Calculated properties

Ba₄CuIr₂O₉ [P1] by r²SCAN+U -> ⟨q_Bader⟩(Ba) 1.58 e, ⟨q_Bader⟩(Cu) 1.03 e, ⟨q_Bader⟩(Ir) 1.63 e, ⟨q_Bader⟩(O) -1.18 e